Calculated properties

r2SCAN+rVV10 gives isolated Ir(ads) on biaxially strained Ni(111) (ε = −1.5%, compressive) (remark: this method missed its lab check on metal adatoms) an E_ads (vs. isolated atom, negative = bound) of -5.138 eV.